Simulation summary

compound & space group & system & functional & remark & result & lab value \\
\hline
rhombohedral HfNbCN & R3m & - & SCAN & - & density of states within about 0.4 eV of the Fermi energy 0.302 states/eV per atom & - \\
InGaSe2 & R3m & sheet, 1 layer & PET-OMAD-S+D3(BJ) (machine-learned potential) & - & cleavage energy 0.49 J/m² & - \\
AgCoAl & I4mm & neutral Ag vacancy, 27-atom cell & DFT-PBEsol & - & density of states within about 0.4 eV of the Fermi energy 0.664 states/eV per atom & - \\
InGaS2 & P-6m2 & Br substituting for S (next to 3 In), 6.25% Br & PBEsol+D3(BJ) & doubtful: the moment doesn't fit the electron count, so bands are partly filled on this k-mesh & total magnetic moment per cell 0.556 μB; largest single-site spin moment (m$_{max}$) 0.091 μB & - \\
orthorhombic Ru$_{2}$Pt & Immm & point defect Ru$_{Pt}^{0}$, in the platinum-rich limit, using a cell of 27 atoms & PET-OMat-S (machine-learned potential) & - & E$_{f}$ 0.16 eV & - \\
InGaAlN3 & P3m1 & (11-20) surface, 8.1 Å film & vdW-DF2 & - & ionization energy 5.51 eV & - \\
Fe$_{3}$Co$_{2}$ & - & (0001) thin film, parent-cubic {111} orientation, thickness of about 8 Å, with replacement of the outermost cobalt by palladium & DFT-r2SCAN & - & E$_{vac}$ − E$_{F}$ 4.40 eV & - \\
zinc blende CdTe & - & (1 1 0)-oriented surface, t$_{film}$ = 6.8 Å & DFT-PBEsol & doubtful: it includes the strain energy of another functional's geometry & surface formation energy 0.30 J/m² & - \\
In$_{4}$Te$_{3}$S & - & free-standing 2D crystal & PET-OMAD-S (machine-learned potential) & - & ΔE$_{mix}$ vs. isostructural 2D InS and 2D InTe 6.067 meV atom⁻¹ & - \\
Mg2Sn3O8 & C2/m & (100) surface, 4.9 Å film & DFT-PBEsol & - & computed electronic band gap 2.87 eV & - \\
orthorhombic HfTa$_{2}$C$_{3}$ & Immm & point defect Si$_{C}$ (site 1 of 2), in-plane biaxial strain of -1.5%, (001) orientation (pseudocubic {110}), 1-in-15 substitution & DFT (LDA) & - & density of states within about 0.4 eV of the Fermi energy 0.277 states/eV per atom & - \\
TiSnSi2O8 & P3 & - & DFT-HSE06 & doubtful: it includes the strain energy of another functional's geometry & mixing energy relative to TiSiO$_{4}$ and SnSiO$_{4}$ in the P321 structure 0.294 meV atom⁻¹ & - \\
monoclinic ZnSeO$_{4}$ & P2/c & (0 0 1)-oriented surface, t$_{film}$ = 7.2 Å & DFT-PBE & doubtful: the cells may differ in a second way, such as a distortion that only some of them made, so their differences needn't come from the stated change & ⟨d$_{NN}$⟩ 1.715 angstrom; film thickness t from the outermost nuclear positions 8.410 angstrom; closest atom–atom distance 1.620 angstrom & - \\
ZrSe$_{2}$ & - & free-standing 2D crystal & DFT-PBEsol & - & length of lattice vector a 3.743 angstrom; ⟨d$_{NN}$⟩ 2.676 angstrom; vertical height h between the lowest and highest atoms 3.157 angstrom; average distance between Zr and its 6 nearest neighbours 2.676 angstrom & - \\
PbCdTe2 & R3m & sheet, 1 layer & PBE+D3(BJ) & - & ⟨d$_{NN}$⟩ 2.884 angstrom; vertical height h between the lowest and highest atoms 5.403 angstrom; length of lattice vector a 4.531 angstrom & - \\
LaIrSi3 & I4mm & (100) surface, 6.4 Å film & DFT-PBEsol & - & ⟨d$_{NN}$⟩ 2.514 angstrom; film thickness t from the outermost nuclear positions 4.374 angstrom; closest atom–atom distance 2.309 angstrom & - \\
MnCr2O4 & I41md & S substituting for O (site 1 of 2), 1 in 16 & vdW-DF-cx & - & total magnetic moment per cell 0.000 μB; largest single-site spin moment (m$_{max}$) 4.278 μB & - \\
Bi$_{2}$Sb$_{2}$SeTe$_{2}$S$_{3}$ & - & free-standing 2D crystal & PBE+D3 & - & ionization energy 5.36 eV & - \\
trigonal NbWMo$_{2}$S$_{8}$ & P3m1 & point defect W$_{Mo}^{0}$ (site 1 of 2), supercell size: 36 atoms & GFN1-xTB (tight binding) & - & density of states within about 0.4 eV of the Fermi energy 0.240 states/eV per atom & - \\
Ga4P3As & Amm2 & - & DFT-r2SCAN & - & length of lattice vector a 3.894 angstrom; b-axis length 7.784 angstrom; c 11.00 angstrom & - \\
orthorhombic Th$_{2}$SiGe & Pmc2$_{1}$ & (0 1 0)-oriented surface, t$_{film}$ = 11.7 Å & DFT-r2SCAN & - & surface formation energy 1.52 J/m² & - \\
Mg2ZnO3 & Immm & (001) surface, 18.1 Å film & DFT-PBEsol & - & computed electronic band gap 1.44 eV & - \\
CdHg4Te5 & I-4m2 & - & DFT-PBE & doubtful & Hill shear modulus 12.18 GPa; E$_{Hill}$ 32.67 GPa; second-order elastic constant C$_{11}$ 55.12 GPa; second-order elastic constant C$_{12}$ 18.75 GPa; second-order elastic constant C$_{13}$ 29.48 GPa; second-order elastic constant C$_{33}$ 42.87 GPa & Hg0.8Cd0.2Te (alloy, F-43m): Young's modulus = 48.1 GPa (single crystal, (111) face, Bridgman-grown) \\
monoclinic SnPtSSe$_{3}$ & Pm & point defect O$_{i}^{0}$, supercell size: 24 atoms & rev-vdW-DF2 & - & maximum host-atom displacement Δr$_{max}$ 0.383 angstrom & - \\
rhombohedral Sn$_{2}$SeO$_{3}$ & R$\bar{3}$m & - & DFT-r2SCAN & - & effective mass of electrons 0.28 m0 & - \\
monoclinic LiNiP$_{2}$O$_{7}$ & C2 & point defect V$_{O}^{0}$ (site 4 of 4), supercell size: 33 atoms & DFT-HSE06 & - & total magnetic moment per cell 5 μB; largest single-site spin moment (m$_{max}$) 1.708 μB & - \\
CdAlGaSe4 & I-4 & - & PET-OMAD-S+D3(BJ) (machine-learned potential) & - & ΔH$_{f}$ -0.63 eV per atom & - \\
triclinic HfWO$_{4}$ & P$\bar{1}$ & - & DFT-PBE & - & density of states within about 0.4 eV of the Fermi energy 0.473 states/eV per atom; Hill shear modulus 101.2 GPa; E$_{Hill}$ 264.3 GPa; VRH Poisson's ratio 0.306; longitudinal sound velocity v$_{l}$ (polycrystalline) 5.867 km/s; shear sound speed (polycrystalline) 3.100 km/s & - \\
trigonal Zn$_{2}$PBr & P3m1 & free-standing 2D crystal, number of layers: 1 & PBE+D3(BJ) & doubtful & ionization energy 4.21 eV & - \\
Cs2SnPbCl3Br3 & Pm & - & SCAN & - & computed electronic band gap 1.66 eV & - \\
rutile HfO$_{2}$ & P4$_{2}$/mnm & (1 0 0)-oriented surface, t$_{film}$ = 4.8 Å & HSE06@PBE & - & computed electronic band gap 6.00 eV & bulk HfO2 (phase not stated): band gap = 5.8 eV \\
cubic Ca$_{3}$PCl$_{3}$ & - & point defect C$_{P}$, 1 of 4 replaced & DFT-PBE & - & length of lattice vector a 5.655 angstrom; doped-site bond distance d$_{avg}$, averaged over the 6 nearest neighbours 2.686 angstrom; relative variation of the volume per atom -3.045 % & - \\